Computed values

Task: estimate the r2SCAN+rVV10 result for a bilayer of α-In2Se3 (fourfold side down) on α-In2Se3 (fourfold side up) midway between AcBbA BcCaB and AcBbA CaAbC stacking (stacking read from the bottom up, capitals denote anions, electrostatically doped in a symmetric double-gate geometry, carrier temperature 300 K, ions clamped) (remark: not checked against measurements).
Answer: electronic free energy relative to AcBbA BcCaB stacking with 3×10¹³ holes per cm² 19.52 meV per unit cell, electronic free energy relative to AcBbA BcCaB stacking with 1×10¹³ holes per cm² 19.89 meV per unit cell, electronic free energy relative to AcBbA BcCaB stacking with 0.3×10¹³ holes per cm² 19.94 meV per unit cell, electronic free energy relative to AcBbA BcCaB stacking with no carriers 19.94 meV per unit cell, electronic free energy relative to AcBbA BcCaB stacking with 0.3×10¹³ electrons per cm² 19.97 meV per unit cell and electronic free energy relative to AcBbA BcCaB stacking with 1×10¹³ electrons per cm² 19.99 meV per unit cell